DFT results

r2SCAN+rVV10 predicts that orthorhombic InS in Pnnm has a magnetization M of 0.00 μB per atom.
r2SCAN gives CaTe3O8 in C2/c a magnetization M of 0.00 μB per atom.
r2SCAN gives BaSiAs2 in C2/c, No. 15 a magnetization M of 0.00 μB per atom.
r2SCAN gives DyNi2Ge2 in I4/mmm, No. 139 (remark: 4f moments left out) a magnetization M of 0.00 μB per atom.
r2SCAN+rVV10 predicts that ZnInIO6 in P-31c, No. 163 has a magnetization M of 0.00 μB per atom.
r2SCAN+rVV10 gives CsLaRh4As4 in P4mm, No. 99 (remark: the magnetic order is undecided) a magnetization M of 0.06 μB per atom.
PBEsol gives ScNi3Ru3P4 in Pm, No. 6 a magnetization M of 0.00 μB per atom.
r2SCAN+rVV10 predicts that SrN2 in I4/mmm, No. 139 has a magnetization M of 0.00 μB per atom.
r2SCAN+rVV10 predicts that V8C7 in Fm-3m, No. 225 has a magnetization M of 0.00 μB per atom.
r2SCAN gives ScHfOs2 in Fm-3m, No. 225 a magnetization M of 0.00 μB per atom.
r2SCAN gives TlHf2ZrS6 in C2/m, No. 12 a magnetization M of 0.00 μB per atom.
r2SCAN+rVV10 gives Na2Ca3Pd8Pb3 in Pm-3m a magnetization M of 0.00 μB per atom.
BEEF-vdW predicts that La2TbAl6 in P6/mmm, No. 191 (remark: 4f moments left out) has a magnetization M of 0.00 μB per atom.
r2SCAN+D3 gives Rb2LaBrF4 in P4/mmm, No. 123 a magnetization M of 0.00 μB per atom.
r2SCAN gives Zn2Ti4N3 in P-3m1 a magnetization M of 0.00 μB per atom.
r2SCAN gives LiIrTe2 in P-3m1, No. 164 a magnetization M of 0.00 μB per atom.